Simulation summary

Compound, Space group, Method, Result
Sc5CoIr4, No. 123, r2SCAN, interband ε2 (3 eV) 9.2; interband ε2 (5 eV) 18
Rh3In, No. 139, r2SCAN, mean Bader basin volume (Rh) 15.6 Å³; mean Bader basin volume (In) 13.5 Å³
AgCd2AlO4, No. 121, r2SCAN, electron density of states mass 0.23 m_e; effective density of conduction states at 300 K 2.8e+18 per cm³; hole mass 2.4 m_e; hole density of states mass 7.1 m_e; effective density of valence states at 300 K 4.7e+20 per cm³; distance to the next valence band 0.83 eV
SrGa2As2, No. 194, r2SCAN, nearest neighbours (Ga–Ga) 2.45 Å; nearest neighbours (Ga–As) 2.54 Å; nearest neighbours (Sr–As) 3.13 Å